compound	symmetry	system	method	remark	result
ferroelectric orthorhombic HfO2	-	Si_Hf center, overall spin moment 1 μB when the defect charge is -1, 0 μB when it is -2	DD-r²SCAN	such values missed their lab check	reorganization energy in charge state -1, from the optimized geometry of charge state -2 1.44 eV; Huang–Rhys S of the final charge state -1 after a vertical transition at the geometry of charge state -2 33; ħω_eff, charge state q = -1, along the -1/-2 configuration coordinate 40 meV; reorganization energy in charge state -2, from the optimized geometry of charge state -1 1.17 eV; Huang–Rhys S of the final charge state -2 after a vertical transition at the geometry of charge state -1 28; ħω_eff, charge state q = -2, along the -1/-2 configuration coordinate 36 meV
subsurface N_i in Mo(111)	-	3 N adatoms per cell (5.8 nm⁻²), the most weakly bound one moved to its preferred site between 2.15 and 4.3 Å deep while the rest remain adsorbed	rev-vdW-DF2	-	vibrational wavenumber of N in the frozen host (lowest of its three modes) 410 cm^-1; wavenumber ν̃ of the second highest of three localised nitrogen vibrations in a static lattice 425 cm^-1; wavenumber ν̃ of the highest of three localised nitrogen vibrations in a static lattice 794 cm^-1
isolated Cs atom on substrate-free 1T-PtS2 single layer with a cross-layer S vacancy pair on nearest-neighbour top and bottom sites	-	-	RPBE on r²SCAN+rVV10 geometries	the same calculation in r2SCAN+rVV10 missed its lab check; the empty opening is metastable	binding energy at the most stable site, relative to the free atom (positive = bound) 2.79 eV; ΔE_TS for atom permeation, referenced to the gas-phase atom 2.29 eV; energy relative to an adatom on the pristine sheet at its deepest site -1.02 eV; energy change from an adatom on the pristine sheet to the transition state for crossing the sheet 4.06 eV
amorphous indium gallium zinc oxide with an atomic ratio of In:Ga:Zn = 1:4:1	-	Zn atom (bonded to 4 O; 2.85 Å from the defect) at interstitial H (charge -1; as a hydroxyl; nearest metals Ga at 2.5 Å, Ga at 2.7 Å, In at 2.7 Å, In at 2.7 Å and Zn at 2.8 Å)	HSE06 on r²SCAN geometries	such values missed their lab check; a learned potential made the glass; metals trap two of the electrons, and in HSE06 such forms are almost never as stable as charge +1; includes a lasting rearrangement of the glass	electric quadrupole interaction constant C_Q(⁶⁷Zn) 27.6 MHz
intermetallic TiAl	P4/mmm, no. 123	decohesion between adjacent (101) planes, L1₀-ordered, cleavage between atomic layers 1.42 Å apart, exposing titanium and aluminum on each side	DFT (r2SCAN)	r2SCAN probably overstates the clean faces' magnetism	traction at a rigid opening displacement of 0.15 Å 12.1 GPa; traction at a rigid opening displacement of 0.3 Å 19.8 GPa; traction at a rigid opening displacement of 0.45 Å 22.2 GPa; traction at a rigid opening displacement of 0.6 Å 24.5 GPa; traction at a rigid opening displacement of 0.69 Å 24.9 GPa; traction at a rigid opening displacement of 0.8 Å 24.5 GPa
zinc telluride ZnTe	-	H_i center, charge -1, C2v symmetry, local vibrational mode: the 3rd highest of 4, a bend or wag of H across its bonds to Zn and Zn	HSE06 at r²SCAN's lattice	-	harmonic mode frequency ω (64-site supercell, Brillouin zone sampled at one point) 682 cm^-1
aluminum nitride AlN	-	Li_Al–Ga_Al, charge 0, spin 1, about Cs symmetry, nucleus: Al with 4 N at 1.86 to 1.89 Å, 1.89 Å from the atom with the most spin, mean of 2 alike	r²SCAN on HSE06 geometries	the isotropic part lacks core polarization	²⁷Al isotropic hyperfine coupling constant -13.8 MHz; ²⁷Al anisotropic hyperfine constant b (A∥ = a + 2b) 0.46 MHz
(0001) face of β-Si3N4 carrying 6.0 Si–H and 6.0 NH per nm²	-	etch step (*N)2(*NH)SiH + HF(g) → (*N)2SiHF···*NH2 (HF adding across the Si-N back bond (to *NH)), 1.50 nm² slab model	r²SCAN+rVV10	this method missed its lab check on barriers	ΔE‡ relative to the adsorbed reactants 1.10 eV; ΔE‡ measured from the separated reactants 0.57 eV; E_a,rev 0.59 eV
Si(111) surface capped with one H per outermost atom and then modified by adding HF at an areal density of 1.7 nm⁻²	-	recoil ejection of H from the surface, outward normal impulse on an outermost hydrogen atom bound to 1 surface silicon atom, 1.15 nm² simulation cell at 0 K	HSE06 on r²SCAN geometries	the same calculation in r2SCAN missed its lab check on differences between elements' cohesive energies	energy required to fully detach neutral H without re-optimisation of any atomic positions 3.87 eV
dissociation of adsorbed Ni(PF3)4 into adsorbed Ni(PF3)3 and PF3 on the Al/Ni-terminated NiAl(110) surface bearing 7.3 CH3 per nm²	-	lateral cell area: 1.64 nm²	harmonic transition-state theory on RPBE//rev-vdW-DF2	may be too fast, as any rise to the separated fragments isn't counted; the reactant is unbound in this method, so this means little	log10 of the rate constant of the forward reaction in s⁻¹ at 200 °C -0.2; log10 of the rate constant of the forward reaction in s⁻¹ at 300 °C 2.3; log10 of the rate constant of the forward reaction in s⁻¹ at 400 °C 4.1
reaction Co(tmeda)Cl2* → CoCl2* + tmeda* on Co/Si-terminated CoSi(100) precovered with 14.1 Si per nm²	-	1.56 nm² cell, tmeda: tetramethylethylenediamine	harmonic transition-state theory on RPBE//rev-vdW-DF2	the surface itself rearranges; an adsorbed state may be short-lived; a lower path, on which other bonds change too, may exist; only an estimate, as no saddle converged; may be too fast, as any rise to the separated fragments isn't counted; further bonds break past the saddle	log10 of the rate constant of the forward reaction in s⁻¹ at 200 °C 10.7; log10 of the rate constant of the forward reaction in s⁻¹ at 300 °C 11.3; log10 of the rate constant of the forward reaction in s⁻¹ at 400 °C 11.7
α-PbO2-type TiO2 with 1 Sc for Ti and 1 V for Ti in 16 formula units	-	lowest arrangement found, stress-free	r²SCAN+rVV10	this method missed its lab check; these methods wrongly put other TiO2 phases below rutile; the α-PbO2-type cell's phonons weren't tested	energy difference ΔE relative to the rutile structure -30.9 meV per formula unit
N_O near the interface of an a-SiO2 layer on a-InGaZnO4 (model #2)	-	a-InGaZnO4 side of interface 2, d = 3.5 Å	DFT (r2SCAN)	one site in one model; the glass itself may hold the carrier; the same calculation in HSE06 missed its lab check	defect level (0/-1) above E_V of a-InGaZnO4 0.68 eV
third transition state in the aqueous cleavage of the Si-O bond of Si(OH)3-OB(OH)3⁻ (a cluster model of borosilicate glass) by HF2⁻ with NH4⁺	-	3 further explicit waters, etchant at 1 mol/L, its parts already together, associative path; at this point: Si-O breaks	B3LYP-D4/C-PCM	-	Si–O distance to the leaving group 2.579 Å; magnitude of the imaginary wavenumber 118 cm^-1
an extra Sn atom in hydrogenated amorphous silicon carbonitride (SiCN:H) with 21% H	-	charge 0, mean over cells	DFT (r2SCAN)	the glass is a bond-switching model; the guest binds to a flaw of the glass in some cells	atoms-in-molecules charge of Sn in the pre-migration state 0.99 e; total magnetisation at the starting point of the migration path 0.0 Bohr magnetons; first-neighbor distance of Sn at the starting point of the migration path 2.09 Å; host strain energy at the start of the migration path 0.69 eV
Sc-doped m-HfO2 (P21/c), 6.25 cat% Sc, with 1.56% compensating O vacancies	-	Hf30Sc2O63 SQS supercell, one configuration, matched to the polar phase's (001) plane at +2% biaxial strain, own lowest-energy orientation	HSE06 on r²SCAN+rVV10 geometries	not checked against measurements	highest occupied state relative to that of the polar Pca2_1 film (anion alignment) 0.11 eV; CBM relative to the polar Pca21 film's CBM, anion-aligned 0.23 eV
(101) surface of α-cristobalite SiO2 with 4.9 Q³ silanols/nm²	-	band of the antisymmetric Si-O stretch of OH bonded to Si (one mode per cell) at the reacting site before the step Si-O-H* + HfCl4 → Si-O-HfCl3* + HCl (earlier: SiCl4 binds at O-H and loses Cl as HCl, then H2O replaces the grafted group's Cl with OH, releasing HCl (three times)), A_cell = 1.6 nm²	DFT-PBEsol	not checked against measurements	out-of-plane IR intensity per cell 34 km/mol
amorphous In-Ga-Zn oxide (In:Ga:Zn = 1:3:2)	-	O atom (bonded to 3 Ga; 3.52 Å from the defect) at interstitial H (charge +1; as a hydroxyl; nearest metals Ga at 2.3 Å, Ga at 2.4 Å, Zn at 2.5 Å, Zn at 2.9 Å and Ga at 3.1 Å)	DFT (r2SCAN)	such values missed their lab check; a learned potential made the glass; includes a lasting rearrangement of the glass; the sign means little, as η is near 1	nuclear quadrupole coupling constant C_Q of ¹⁷O 4.17 MHz; electric field gradient asymmetry parameter 0.97
amorphous Ga-Zn-O with Ga:Zn = 1:2	-	Zn atom (bonded to 4 O; 3.39 Å from the defect) at an O vacancy holding one H (charge -1; as H on metal; the missing O was bonded to 1 Ga and 2 Zn; nearest metals Zn at 1.4 Å, Ga at 1.6 Å, Zn at 2.3 Å, Zn at 3.2 Å and Zn at 3.3 Å)	DFT (r2SCAN)	not checked against measurements; a learned potential made the glass; metals trap two of the electrons, and in HSE06 such forms are almost never as stable as charge +1; without the cell's charged background, about 0.2 eV higher per unit of positive charge; with the core hole its sign may differ	initial-state Zn 1s core-level shift (CLS) from the mean Zn binding energy in the defect-free film 0.49 eV; initial-state chemical shift of the Zn 1s XPS binding energy from the same atom's defect-free value 0.03 eV
the reaction Si2H6* → SiH3SiH2* + H* on Si-terminated tetragonal MoSi2(112) precovered with 16.9 F per nm²	-	1.24 nm² cell	rev-vdW-DF2	this method missed its lab check on clean surfaces' barriers; the surface itself rearranges; the layer has a lower arrangement that the search missed; the layer rearranges into a higher form than its reference, and a lower one may exist; may include a further rebuilding of the surface	E_TS − E_IS, with the adsorbed reactant as initial state 1.29 eV
gaseous Mn(OH)(hfac)	-	name: (hexafluoroacetylacetonato)(hydroxo)manganese	B2GP-PLYP-D3(BJ)//ωB97X-D3(BJ)	not checked against measurements	AIE 8.83 eV; vertical EA 1.37 eV; EA_adiab 1.92 eV; anion vertical detachment energy 2.35 eV
rhombohedral BaTiO3	-	Si_Ti center, dopant-favourable growth limit, (Δμ_Si, Δμ_Ti) = (-7.38, -8.23) eV with respect to the elements	r²SCAN with HSE06 band edges	not checked against measurements	ΔE_f(q = 0) with the Fermi energy at the VBM 1.88 eV; energy of defect formation with the Fermi level at the gap centre 1.88 eV
one Ca atom on free-standing monolayer 1H-MoS2 with O in place of both S atoms of one column	-	-	RPBE on r²SCAN+rVV10 geometries	not checked against measurements; assumes that the spin changes freely	cross-layer diffusion barrier starting at the landing site 5.72 eV
amorphous SiBCN with 8% H (modelled as Si28B24N54C8H10)	-	reaction B-N + CH3OH → B-OCH3 + H-N of one molecule with one B-N bond, at one 1.43 Å bond picked as typical, with the attacked B bonded to 2 N and 1 C, and the leaving N to 2 B and 1 Si at angles of 107° and 120° to the bond	r²SCAN+rVV10	the glass is a bond-switching model; other bonds change too; this glass's gap and easiest reactions may be those of defects; the highest of 2 saddles; the H passes by way of another atom; the attacked bond doesn't fully break	ZPE of the transition state minus that of the free gas and the empty glass -0.01 eV